DFT results

Crystal, Symmetry, System, Theory, Remark, Electron band mass [mₑ]
AlO, "Imm2, orthorhombic", -2% (010) biaxial strain, DFT (PBEsol), doubtful, 0.53